the product complex of the gas-phase protolysis RhF6 + HN(CH3)2 → Rh(N(CH3)2)F5 + HF, quartet | ωB97X-D3(BJ) | Rh-F distance (bond that the reaction breaks): 3.58 Å | Rh-F Mayer bond order (bond that the reaction breaks): 0.00 | H-N distance (bond that the reaction breaks): 2.74 Å | H-N Mayer bond order (bond that the reaction breaks): 0.00 | Rh-N distance (bond that the reaction forms): 2.02 Å | Rh-N Mayer bond order (bond that the reaction forms): 0.61
amorphous Al2O3 on bixbyite In2O3(001), added Hf atom (bonded to 6 O at 2.04 to 2.22 Å; 3.7 Å into the bixbyite In2O3 from the interface) at Hf on In's site with added H (charge +2; 3.6 Å into the bixbyite In2O3 from the interface) in a stack | PBEsol ΔSCF on HSE06 geometries (remark: atoms' shifts narrowly missed their lab check; one small model of the interface) | difference of the Hf 4f binding energy from that of gaseous HfF4 (the solid's counted from the valence band maximum of bixbyite In2O3, and the gas's from the vacuum level): -10.07 eV
O-modified TiN(100) (N → 2 O, 1.4 per nm²), initially bare, recoil ejection of TiO2 from the surface, E_kick = 13.15 eV away from the surface along its normal, on TiO2 as a whole incl. bridging ligands, single run, 4 Ti-N and 4 O-Ti anchoring bonds, Ti 1.65 Å below the topmost atom, 0.71 nm² cell, 0 K | r²SCAN molecular dynamics | gain in potential energy (at 9.37 fs): 1.18 eV | gain in potential energy (at 19.65 fs): 3.45 eV | gain in potential energy (at 31.22 fs): 5.42 eV | gain in potential energy (at 44.32 fs): 6.80 eV | gain in potential energy (at 59.04 fs): 8.57 eV | gain in potential energy (at 77.97 fs): 9.50 eV
baddeleyite (zirconium(IV) oxide), N_{O}, 3-coordinate O site, mean O–Zr bond length 2.09 Å, spin-only moments 0 μB (charge +3) and 1 μB (charge +2), charge +3 in a higher-lying local minimum | DD-r²SCAN (remark: one charge is never the lowest (negative U); a lower electronic state was found; the host also self-traps holes; such values missed their lab check) | vertical photoionization energy (hole release from charge +3): 2.32 eV
Ti(cyclo[CCHCHCHCH])Cp adsorbed on Si/Ti-terminated Ti5Si3(0001) | RPBE//rev-vdW-DF2 (remark: the same calculation in rev-vdW-DF2 missed its lab check; the program warned about an electronic state; an adsorbate's ring lies on the surface, and has nearly left its metal) | formation energy (against Ti(s), CH4(g) and H2(g)): 10.52 eV
Si dangling bond with two Si and one O back bonds near the Si(001)/SiO2 interface, 1.2 Å into the Si from interface 1, total charge +1, reaction: Si-H + H on an anion → bare Si + H2 | HISS (remark: one path at one site in one model; the same calculation in HSE06 missed its lab check) | energy of the transition state relative to the neutral dangling bond alone, H2 in the gas and a hole at the valence edge of Si: 0.15 eV | energy of the final state relative to the neutral dangling bond alone, H2 in the gas and a hole at the valence edge of Si: -0.49 eV
adsorbed Ru(PF3)3 on Al/Ru-terminated RuAl(110) | rev-vdW-DF2 | shortest bond from adsorbate Ru to surface Al: 2.55 Å | shortest bond from adsorbate Ru to surface Ru: 2.58 Å | shortest bond from adsorbate P to surface Ru: 2.17 Å | longest Ru-P bond length within the adsorbate: 2.96 Å | longest F-P bond length within the adsorbate: 1.62 Å
Si(100)-(2×1), with one NH2 and one H on each dimer, and every NH2 on the same side of the row, band of the wag of NH2 bonded to Si (4 modes per cell), 1.2 nm² cell | rev-vdW-DF2 (remark: not checked against measurements) | infrared intensity (per cell, field normal to the surface): 190 km/mol
the gas-phase dissociative ionization e⁻ + Cr(CO)4(OH2) → Cr(CO)3(OH2)⁺ + CO + 2 e⁻ | PBE0-D3(BJ)//ωB97X-D3(BJ) (remark: not checked against measurements; a ground state's spin is unsure) | thermochemical threshold energy at 0 K: 7.74 eV
N on O's site near the interface of amorphous SiO2 on amorphous InGaZnO4, 3.0 Å into the amorphous InGaZnO4 from interface 1, at a site bonded to 1 Ga + 1 In + 2 Zn, Fermi level at the VBM of amorphous InGaZnO4, against N2 molecules and O2 molecules | DFT (r2SCAN) (remark: one site in one model; includes a wider rearrangement of the stack; its depth differs with its charge; not checked against measurements) | formation energy (charge +1): 3.35 eV
Hf diffusion along the symmetric tilt grain boundary of hcp Ru with boundary plane (10-12) and tilt axis [1-210] | RPBE (remark: the same calculation in r2SCAN missed its lab check) | energy of the substitutional Hf above the most stable state of Hf there: 0.00 eV | energy of the pair of substitutional Hf and a vacancy on Ru sites above the most stable state of Hf there: 1.19 eV
initially bare GaAs(110), after adsorbing 3.0 F per nm², 1.35 nm² cell | r²SCAN+rVV10 (remark: a rebuilt layer, which a real surface needn't reach; this method missed its lab check on level shifts) | shift of the vacuum level from the unmodified surface (against the potential deep in the slab): 0.92 eV
4H-carborundum, (C_{Si} + Ti_{Si}) complex, ground-state configuration in each charge state | hybrid DFT (HSE06) (remark: not checked against measurements) | transition level above the valence band top at a hydrostatic volume change of -1.5% (0/-1): 2.863 eV | transition level above the valence band top at a hydrostatic volume change of +1.5% (0/-1): 2.778 eV | transition level above the valence band top at -2% biaxial strain in the (001) plane (0/-1): 2.874 eV | transition level above the valence band top at +2% biaxial strain in the (001) plane (0/-1): 2.599 eV | transition level above the valence band top at -1% strain under uniaxial stress along [100] in the most favourable orientation (0/-1): 2.770 eV | transition level above the valence band top at +1% strain under uniaxial stress along [100] in the most favourable orientation (0/-1): 2.745 eV
adsorbate-free InAs(001)-β2(2×4), reaction PH3(g) → PH2* + H* (dissociative adsorption) at the two atoms of one dimer (bare As and bare As), first-layer dimer, supercell area 2.96 nm² | transition-state theory on HSE06-D3(BJ)//r²SCAN+rVV10 (remark: r2SCAN+rVV10 missed its lab check on barriers) | log10 of the rate of crossing the barrier in s⁻¹ (from the gas at 1 Torr, per free site, 400 °C): -2.4 | log10 of the rate of crossing the barrier in s⁻¹ (from the gas at 1 Torr, per free site, 550 °C): -1.3 | log10 of the rate of crossing the barrier in s⁻¹ (from the gas at 1 Torr, per free site, 700 °C): -0.5 | log10 of the rate constant of crossing the barrier in s⁻¹ (from the adsorbed state, 400 °C): 1.8 | log10 of the rate constant of crossing the barrier in s⁻¹ (from the adsorbed state, 550 °C): 3.8 | log10 of the rate constant of crossing the barrier in s⁻¹ (from the adsorbed state, 700 °C): 5.2
ordered Hf0.5Zr0.5O2 (#2), Ag_{Zr}, atomically ordered alloy, each species in equilibrium with its pure elemental phase | hybrid DFT (HSE06) (remark: a hybrid suits this metal reservoir poorly; not checked against measurements) | formation energy with Fermi level in mid gap: 11.50 eV | most stable charge with Fermi level in mid gap: -2 e | formation energy with Fermi level at valence band top (charge +1): 12.21 eV | formation energy with Fermi level at valence band top (charge -1): 14.87 eV | formation energy with Fermi level at valence band top (charge -2): 16.95 eV | formation energy with Fermi level at valence band top (charge -3): 19.93 eV
hydroxylated hexagonal La2O3(0001), with 10.0 OH per nm², surface O atom (bonded to O and 3 La; 2.7 Å below the adsorbate-free surface's top heavy atom) beside reacted F2 (split into 2 × F (on La)), coverage 0.83 per nm² | r²SCAN+rVV10 (remark: one of several forms of this termination; the surface is metastable, as it has a lower form; other products may be lower) | bond length O-O: 1.46 Å | shortest bond length O-La: 2.41 Å | longest bond length O-La: 2.56 Å
cubic wolfram (#229), randomly distributed substitutional F on W sites, N_defects/N_sites = 3.0/100 | DFT (PBEsol) (remark: many defects may have changed form on relaxing) | root-mean-square displacement of the atoms from their lattice sites: 0.18 Å | largest principal strain against the perfect crystal at equal volume (in any cell, uncertain by up to 2 points): 0.1 %
reactant complex of the gas-phase ligand exchange Ni(tmeda)Cl2 + Al(C2H5)3 → Ni(tmeda)(C2H5)Cl + Al(C2H5)2Cl, triplet; tmeda: tetramethylethylenediamine | ωB97X-D3(BJ) | Al-Cl distance (bond that the reaction forms): 2.28 Å | Al-Cl Mayer bond order (bond that the reaction forms): 0.61
hydroxylated monoclinic HfO2(001), with 7.6 bridging OH per nm², surface O atom (bonded to H and 2 Hf, and to Hf of the adsorbate; 0.1 Å above the adsorbate-free surface's top heavy atom) beside intact adsorbed HfCl4, coverage 0.95 per nm² | r²SCAN ΔSCF on r²SCAN+rVV10 geometries (remark: its lab check passed, but had no case like this; partly dissociated, with a bond stretched by over 18%) | core-level O 1s binding energy (from the vacuum level of the adsorbate-free surface, calibrated to one measured line): 537.27 eV | core-level O 1s binding-energy shift (relative to the substrate's own line): 1.97 eV | initial-state part of the O 1s shift (relative to the substrate's own line): 1.01 eV | final-state (screening) part of the O 1s shift (relative to the substrate's own line): 0.96 eV
rhombohedral germanium(II) telluride (#160), polar rhombohedral structure, in biaxial tension in (11-20), equal strains in the plane, free along its normal | DFT (r2SCAN) (remark: past the first instability in r2SCAN) | mean in-plane true stress (at 8% biaxial strain): 3.24 GPa | mean in-plane true stress (at 10% biaxial strain): 3.48 GPa | mean in-plane true stress (at 12% biaxial strain): 3.60 GPa | mean in-plane true stress (at 14% biaxial strain): 3.53 GPa | mean in-plane true stress (at 16% biaxial strain): 3.38 GPa
hydroxyl-covered (0001) face of alpha-Al2O3 bearing 15.3 bridged OH groups per square nanometre, Al atom (bonded to 3 O, and to O of the surface) of intact adsorbed Al(OMe)3, adsorbate coverage of 0.73 per nm² | r²SCAN+rVV10 | shortest bond length Al-O: 1.73 Å | longest bond length Al-O: 1.74 Å | bond length Al-O (to the surface): 1.83 Å | height above the adsorbate-free surface's top heavy atom: 1.9 Å
elementary step HCO* → CH* + O* on the Al/Cu-terminated θ-CuAl2(101) surface | rev-vdW-DF2 (remark: not checked against measurements; the surface itself rearranges) | reaction energy (each species adsorbed separately): -1.54 eV
amorphous In-Ga-Zn oxide (In:Ga:Zn = 2:1:3), Ga atom (bonded to 4 O at 1.82 to 1.89 Å) (the higher in coupling of 2 such), defect-free, quenched sample 3 | DFT (r2SCAN) (remark: such values missed their lab check; a learned potential made the glass) | quadrupole coupling C_Q of ⁷¹Ga: -11.7 MHz | field-gradient asymmetry η: 0.72
vacancy-compensated Tm-doped HfO2 (monoclinic, P21/c) with 6.25% Tm on cation sites and 1.56% vacancies on O sites, cell and ions relaxed to zero stress, single Hf30Tm2O63 SQS cell | HSE06 on r²SCAN+rVV10 geometries (remark: not checked against measurements; 4f levels left out) | highest filled level relative to the polar Pca21 phase's (aligned at the anions): 0.02 eV | lowest empty level relative to the polar Pca21 phase's (aligned at the anions): 0.21 eV
rutile SnO2(110) fluorinated to a coverage of 9.3 F atoms/nm², reaction Sn* + 4 F* + 2 pyridine(g) → Sn vacancy + SnF4(py)2(g) (py = pyridine) at a top Sn atom (originally bonded to 5 O and 1 F), surface area of 1.29 nm² per cell | r²SCAN+rVV10 (remark: not checked against measurements; sensitive to the slab's thickness) | overall reaction energy per atom removed: 3.19 eV
amorphous oxide with a metal composition of In:Ga:Zn = 5:1:6, O atom (bonded to 2 In and 2 Zn; 2.74 Å from the defect) at an O vacancy holding one H (charge +1; as H on metal; the missing O was bonded to 3 In and 1 Zn; nearest metals Zn at 2.0 Å, In at 2.3 Å, In at 2.4 Å, In at 2.8 Å and In at 2.8 Å) | HSE06 on r²SCAN geometries (remark: such values missed their lab check; a learned potential made the glass) | quadrupole coupling C_Q of ¹⁷O: 2.45 MHz
formation of Mo(SiH2ClO)Cl4 from MoOCl3 and SiH2Cl2 via gas-phase addition | transition-state theory with Eckart tunneling on PW6B95-D3(BJ)//ωB97X-D3(BJ) (remark: not checked against measurements; may be far slower at low pressure) | log10 of the rate constant in cm³ molecule⁻¹ s⁻¹ (100 °C, high-pressure limit): -22.8 | log10 of the rate constant in cm³ molecule⁻¹ s⁻¹ (200 °C, high-pressure limit): -21.3 | log10 of the rate constant in cm³ molecule⁻¹ s⁻¹ (300 °C, high-pressure limit): -20.3 | log10 of the rate constant in cm³ molecule⁻¹ s⁻¹ (400 °C, high-pressure limit): -19.6
gaseous BHFCl, name: chlorofluoroborane | G0W0@ωB97X-D3(BJ)//ωB97X-D3(BJ) | binding energy of occupied level 1 (counted from the highest, with levels of like energy grouped): 12.5 eV | binding energy of occupied level 2 (counted from the highest, with levels of like energy grouped): 13.0 eV | binding energy of occupied level 3 (counted from the highest, with levels of like energy grouped): 13.8 eV | binding energy of occupied level 4 (counted from the highest, with levels of like energy grouped): 16.8 eV | binding energy of occupied level 5 (counted from the highest, with levels of like energy grouped): 17.1 eV | binding energy of occupied level 6 (counted from the highest, with levels of like energy grouped): 17.7 eV
reaction of HF with Si(OH)3(CH2SiF3) in water to give Si(OH)3(CH3) and SiF4, in pure water, 1 M undissociated molecules, continuum solvation only | r²SCAN-D4/SMD//B3LYP-D4 (remark: checked against only a few measurements; the continuum hydrates HF too weakly) | Gibbs energy of reaction at 25 °C: -102.6 kJ/mol
aqueous conversion of [Ti(C6H4O2)(OH)(H2O)4]⁺ (pentagonal bipyramidal, singlet, ligand bound by 2 phenolic O) to [Ti(C6H5O2)(OH)2(H2O)3]⁺ (octahedral, singlet, ligand bound by 1 phenolic O, protonated at phenolic O), balanced by liquid water; ligand, in any protonation state: catecholate | ωB97M-V/SMD//B3LYP-D4 with 12 explicit outer waters and a learned potential's vibrations (remark: not checked against measurements; unsure by about 10 kJ/mol) | standard Gibbs energy change at 25 °C: 9.0 kJ/mol
adsorbate-free In2O3(111) in the bixbyite structure, O atom (bonded to H and C, and to In of the surface; donating an H bond to O) of intact adsorbed acetylacetone (enol), adsorbate coverage of 0.56 per nm² | PBEsol ΔSCF on r²SCAN+rVV10 geometries (remark: at best metastable, as a reacted form is lower) | core-level O 1s binding energy (from the vacuum level of the adsorbate-free surface, calibrated to one measured line): 537.41 eV | core-level O 1s binding-energy shift (relative to the substrate's own line): 2.30 eV
displacement of 2 H2O from [Cu(H2O)6]²⁺(aq) by C5HF6O2⁻(aq) to form [Cu(C5HF6O2)(H2O)4]⁺(aq), ligand, in any protonation state: hexafluoroacetylacetonate | r²SCAN-D4/SMD//B3LYP-D4 with 12 explicit outer waters (remark: the same calculation in ωB97M-V/SMD missed its lab check; the method's mean absolute error on like measurements is 2.9 log units) | log10 of the binding constant at 25 °C: 7.2